Computed values

[r2SCAN] ScTa₂N₃ (scandium tantalum nitride) (#194): density = 11.59 g/cm³, energy above competing phases = 11 meV/atom, cohesive energy = 7.40 eV/atom, states at Fermi level = 0.02 per eV per atom
[r2SCAN] Ba3O(TeO3)2 (C2/c): shear modulus = 14 GPa, Young's modulus = 38 GPa